Computed values

1. solid CaMg(hmds)4, ordered model of a disordered molecular solid, P-1 symmetry, primitive-cell Z = 2: r2SCAN-D4//rev-vdW-DF2 (remark: the same calculation in rev-vdW-DF2 missed its lab check on differences between like compounds) static sublimation energy without vibrational contributions 150.9 kJ mol⁻¹, sublimation enthalpy at 298 K, estimated as the static lattice energy magnitude minus 2RT 146.0 kJ mol⁻¹, static sublimation energy (D4 dispersion term only) 116.1 kJ mol⁻¹
2. Pt(MeCp)Me3 adsorbed on amorphous HfO2 with 6.7 F per nm², non-dissociative adsorption, θ = 0.84 nm⁻²: r2SCAN+rVV10 (remark: not checked against measurements; one small patch, and a learned potential made the glass; the surface is metastable, as it has a lower form) binding energy to the surface (negative if bound) -1.18 eV
3. α-AlF3(01-12), six-coordinated site, reaction Al* + 3 F* + 3 Hdmae(g) → Al vacancy + Al(dmae)3(g) + 3 HF(g) (dmae = 2-dimethylaminoethoxide) at a top Al atom (originally bonded to 6 F), surface area of 1.92 nm² per cell: ωB97M-V//r2SCAN+rVV10 (remark: r2SCAN+rVV10 missed its lab check on which materials etch) overall energy of reaction per atom etched 5.22 eV
4. OH on a GaN(0001) slab with 75% as many Cl as top Ga atoms, non-dissociative adsorption, θ = 0.95 nm⁻²: r2SCAN+rVV10 (remark: the slab has an unscreened polarization field; at best metastable, as a reacted form is lower in r2SCAN+rVV10) surface preparation energy (distortion to the adsorption geometry) 0.70 eV, distortion energy of the adsorbate, E_dist,ads 0.00 eV, ΔE_int of the deformed adsorbate and slab -2.29 eV, non-local dispersion part of the adsorption energy -0.11 eV, ΔZPE of adsorption 0.13 eV, highest-frequency harmonic mode of the adsorbate 3539 1/cm
5. Zr(CH3O)(CH3) adsorbed on Si-terminated ZrSi2(021) (axes c < a < b): rev-vdW-DF2 minimum bond length from adsorbed-species zirconium to surface silicon 2.60 Å, shortest zirconium-zirconium bond from adsorbate to surface 3.23 Å, minimum bond length from adsorbed-species carbon to surface zirconium 2.71 Å, intramolecular Zr–C bond length of the adsorbed species 2.26 Å, intramolecular Zr–O bond length of the adsorbed species 1.92 Å, intramolecular C–O bond length of the adsorbed species 1.41 Å
6. clean NiAl(110) surface, ordered monolayer of the carboxylic acid C13H26O2 (R-COOH → RCOO* + ½ H2, R = dodecyl), molecular coverage 3.46 nm⁻², 2 per periodic cell: optB88-vdW on rev-vdW-DF2 geometries (remark: this kind of calculation missed its lab check; such changes were mostly too negative; noisy by about 0.05 eV) work function change upon coating -1.54 eV
7. gaseous NbHEt4⁻, doublet, anion of: tetraethylhydridoniobium: ωB97X-D3(BJ) center-to-ligand Nb-H separation 1.796 Å, shortest Nb–C bond length (central atom to ligand) 2.179 Å, center-to-ligand d_max(Nb–C) 2.231 Å, smallest ∠(C–Nb–C) 95 deg, ∠(C–Nb–C)_max 148 deg, smallest C–Nb–H bond angle 74 deg
8. copper (Fm-3m), random substitution of copper by platinum, N_defects/N_sites = 12.0/100: DFT (PBEsol) typical nearest-neighbor distance d(Pt–Pt) 2.68 Å, typical dNN(Pt→Cu) 2.54 Å, typical nearest-neighbor distance d(Cu–Cu) 2.50 Å
9. amorphous SiO2 with 2.1 OSiMe3 and 2.1 OH per nm², surface C atom (bonded to 3 H, and to C of the adsorbate; 1.6 Å below the adsorbate-free surface's top heavy atom) beside reacted 3-hexyne (turned into C7H13 (with CH3 from the slab, on Si)), coverage 0.69 per nm²: PBEsol ΔSCF on r2SCAN+rVV10 geometries (remark: its lab check passed, but had no case like this; one small patch, and a learned potential made the glass; the surface is metastable, as it has a lower form; other products may be lower) BE(C 1s) relative to E_vac of the surface prior to adsorption (single-line experimental calibration) 289.28 eV
10. initially bare RuAl(110), after adsorbing 12.0 Cl per nm², 1.00 nm² cell: r2SCAN+rVV10 (remark: a rebuilt layer, which a real surface needn't reach; from a provisional projection; r2SCAN+rVV10's magnetism here may be an artefact) initial-state average ICOHP of the back bonds to Al left unbroken, for surface Ru that gains 2 added Cl neighbors -1.88 eV, final-state average ICOHP of the unbroken back bonds to Al of surface Ru atoms having 2 added Cl neighbours -0.86 eV
11. amorphous multicomponent oxide with In, Ga and Zn cations in a mole ratio of 1:3:2, 11 O atoms (those within 4 Å of the defect) at interstitial H (charge -1; as H on metal; nearest metals Ga at 1.8 Å, Zn at 1.8 Å, Zn at 2.8 Å, In at 2.9 Å and Ga at 3.1 Å): r2SCAN meta-GGA (remark: not checked against measurements; a learned potential made the glass; usually not the lowest form at this charge; without the cell's charged background, about 0.2 eV higher per unit of positive charge) mean initial-state O 1s core-level shift (CLS) in binding energy vs. the same atoms without the defect -0.16 eV
12. hydroxylated m-ZrO2(-111) slab with 4.5 bridge-bonded OH per nm² of surface, surface O atom (bonded to 3 Zr, and to Zr of the adsorbate; 0.8 Å below the adsorbate-free surface's top heavy atom) beside the adsorbed product of the step O-Zr(C5H5)(NMe2)2* + O3 → O-Zr(C5H5)(NMe2)(NMeCH2-OOOH)* (earlier: ZrCp(NMe2)3 binds at O-H and loses NMe2 as HNMe2), areal coverage of 0.75 per square nanometer: r2SCAN+rVV10 (remark: the product may have lower forms) minimum bond distance r_min(O–Zr) 2.22 Å, distance from O to its farthest bonded Zr neighbor 2.37 Å, O(surface)-Zr(adsorbate) bond distance 2.17 Å
13. Pt(111)/wz-Al0.67Sc0.33N(0001)/Pt(111) heterostructure under short-circuit conditions, 8 cation planes thick, ordered alloy with zigzag chains of the rarer cation, fcc Pt strained to fit the film, abrupt single-domain model, with Ga in place of all the outermost cations at its top interface, polarized toward the top interface, planes counted from the interface that the polarization points away from: r2SCAN+rVV10 (remark: not checked against measurements) mean cation Bader charge q_Bader in cation plane 1 2.24 e, mean cation Bader charge q_Bader in cation plane 2 2.24 e, mean cation Bader charge q_Bader in cation plane 3 2.24 e, mean cation Bader charge q_Bader in cation plane 4 2.24 e, mean cation Bader charge q_Bader in cation plane 5 2.24 e, mean cation Bader charge q_Bader in cation plane 6 2.24 e
14. bare (110)-oriented Mo, band of the C-H stretch of CH3 bonded to Al and Mo (the lower in wavenumber of 2 such; one mode per cell) at the reacting site after the step AlMe3 → AlMe2* + Me*, in-plane cell area of 1.1 nm²: rev-vdW-DF2 (remark: the product may have lower forms) average length of the bonds undergoing the stretching vibration 1.129 Å
15. otherwise H-passivated Ge(001)-2×1 surface, reaction SiH2CH3* + H* → SiH2* + CH4(g) (elimination from an adsorbed fragment; the group's CH3 leaves with the other site's H) at neighbouring atoms of two dimers in one row (Ge-SiH2CH3 and Ge-H), A = 2.56 nm² per surface cell: HSE06-D3(BJ)//r2SCAN+rVV10 with a ωB97M-V cluster correction (remark: not checked against measurements; a state with two lone dangling bonds may have a lower, spin-polarized form; other bonds change too; the path's product lies well above the lowest) reaction energy to the adsorbed products, before desorption 1.42 eV
16. single Mo adatom on Al(111) with Bi in a quarter of its top layer: DFT (PBEsol) (remark: the same calculation in r2SCAN+rVV10 missed its lab check on metal adatoms; the adatom is metastable, as it's lower once it enters or rearranges the surface; the adatom is partly embedded, or the surface buckles under it; the added element's arrangement is assumed) adatom binding energy relative to the free atom (negative = bound) -4.643 eV